crystal, space group, case, theory, remark, result
amorphous InGaZnO4 quenched at 3 K/ps, -, "O atom (bonded to 1 In, 2 Ga and 1 Zn at 1.95 to 2.24 Å), quenched, defect-free, sample ID 3", r2SCAN meta-GGA, such values missed their lab check; a learned potential made the glass, quadrupole coupling C_Q of ¹⁷O -2.53 MHz; field-gradient asymmetry η 0.51
"hydroxylated wurtzite ZnO(0001), with 5.6 bridging OH per nm²", -, "reaction O-H* + Sn(OMe)4 → O-Sn(OMe)3* + MeOH (first ligand exchange), 1.08 nm² cell", r²SCAN+rVV10, other bonds change too; the polar slab has an unscreened field, zero-point correction to the activation barrier (from the adsorbed state) -0.12 eV; zero-point correction to the adsorption energy before reaction 0.10 eV
tetragonal germanium oxide, -, "Ge-site As paired with O-site N (As_Ge–N_O), q = 0", r2SCAN meta-GGA, -, Bader charge of O (one atom 2.0 Å from the defect's centre) -1.24 e; Bader charge of O (mean over 2 atoms 2.1 Å from the defect's centre) -1.25 e; Bader charge of Ge (one atom 2.2 Å from the defect's centre) 2.51 e; Bader charge of O (one atom 2.2 Å from the defect's centre) -1.24 e; Bader charge of Ge (one atom 2.5 Å from the defect's centre) 2.53 e; Bader charge of O (one atom 2.8 Å from the defect's centre) -1.22 e
the gas-phase dissociative ionization e⁻ + GeCl(OH)3 → GeCl(OH)2 + OH⁺ + 2 e⁻, -, -, PBE0-D3(BJ)//ωB97X-D3(BJ), not checked against measurements, thermochemical threshold energy at 0 K 17.12 eV
Si (silicon), -, "Fe interstitial paired with the H interstitial (Fe_i–H_i), charge 0, spin 3/2, about Cs symmetry, nucleus: Si with 3 Si at 2.36 to 2.42 Å and 1 Fe at 2.44 Å, 2.44 Å from the atom with the most spin", DD-PBE0 on HSE06 geometries, the isotropic part lacks core polarization, isotropic ²⁹Si hyperfine coupling a -26.3 MHz; axial ²⁹Si hyperfine coupling b (A∥ = a + 2b) -6.18 MHz
commensurately strained In0.5Al0.5As on (001) In0.5Ga0.5As, -, model's 24 In atoms bonded to four As in the In0.5Ga0.5As in a stack, PBEsol on HSE06 geometries, atoms' shifts narrowly missed their lab check; one small model of the interface; the alloy is an ordered stand-in, mean initial-state In 3d binding-energy shift (relative to the mean line inside the In0.5Ga0.5As) 0.00 eV; lowest initial-state In 3d binding-energy shift (relative to the mean line inside the In0.5Ga0.5As) 0.00 eV; highest initial-state In 3d binding-energy shift (relative to the mean line inside the In0.5Ga0.5As) 0.01 eV
amorphous SiO2 with one OH group per six Si atoms (Si36O75H6 model), -, "reaction Si-O + NH3 → Si-NH2 + H-O of one molecule with one Si-O bond, for one representative 1.61 Å Si–O bond, attacked Si coordinated by 4 O, leaving O by 2 Si, Si–O–Si angle 134°", r²SCAN+rVV10, "the glass is a bond-switching model; rough, as the saddle's unstable mode wasn't resolved", zero-point correction to the transition-state energy (relative to the free gas and the empty glass) 0.11 eV
4H-silicon carbide, #186, "C-site B (B_C), 4H polytype, charge 0, spin 1/2, on the quasi-cubic site of C, about C1 symmetry, nucleus: Si with 3 C at 1.87 to 1.90 Å and 1 B at 1.99 Å, 1.99 Å from the atom with the most spin", PBEsol on HSE06 geometries, -, net spin on the atom (in its Voronoi cell) 0.068 electrons
BuOH adsorbed on bare monoclinic WO3(001), -, "coverage 0.92 per nm², intact", ωB97M-V//r²SCAN+rVV10, -, adsorption energy (negative if bound) -1.53 eV
α-aluminum trifluoride, -, Al-site B (B_Al), r²SCAN with HSE06 band edges, a further charge may be stable, highest stable charge 1 e; lowest stable charge -1 e
the gas-phase addition MoO2I2 + BH3 → MoH(O)(BH2O)I2, -, -, CCSD(T)//ωB97X-D3(BJ), not checked against measurements, reaction enthalpy at 298 K -93.3 kJ/mol
[Pt(C3H4N2)(H2O)3]²⁺(aq), -, "square planar, singlet, ligand bound by 1 ring N, protonated at ring N; ligand, in any protonation state: pyrazole", ωB97M-V/SMD//B3LYP-D4 with no outer waters, -, HOMO energy -9.772 eV; LUMO energy (may be a diffuse state) 0.220 eV; continuum solvation energy -878.0 kJ/mol; dipole moment (about the center of mass) 7.11 D
"w-AlN:(Si,C) with Si substituting 4.17% of cations and C substituting 4.17% of anions", -, "0 GPa, Al46Si2C2N46 quasirandom supercell, single configuration", r²SCAN+rVV10, -, mean Born effective charge of Al (perpendicular to c) 2.53 e; mean Born effective charge of Al (along c) 2.70 e; mean Born effective charge of Si (perpendicular to c) 2.98 e; mean Born effective charge of Si (along c) 2.90 e; mean Born effective charge of N (perpendicular to c) -2.55 e; mean Born effective charge of N (along c) -2.71 e
the aqueous half-reaction [Ru(HO2)(H2O)5]³⁺ + e⁻ ⇌ [Ru(HO2)(H2O)5]²⁺, -, "ligand, in any protonation state: peroxide", PBE0-D3(BJ)/SMD//B3LYP-D4 with 12 explicit outer waters, "the method's mean absolute error on like measurements is 0.19 V; a ligand is largely a radical, so the oxidation state is only formal", standard reduction potential vs SHE 1.30 V
In-Zn-O in the amorphous phase (In:Zn at. ratio 5:1), -, "In atom (bonded to 5 O at 2.05 to 2.18 Å), quenched, defect-free, sample ID 2", r2SCAN meta-GGA, "such values missed their lab check, which had only other elements; a learned potential made the glass", quadrupole coupling C_Q of ¹¹⁵In 191 MHz; field-gradient asymmetry η 0.83
wurtzite Al0.75Sc0.25N with B on 8.33% of the cation sites, -, "(0001) film at -2% biaxial strain, one quasi-random Al32Sc12B4N48 cell, lowest unconstrained path found for polarization reversal in 48 formula units", r²SCAN+rVV10, not checked against measurements, switching barrier 57.0 meV per formula unit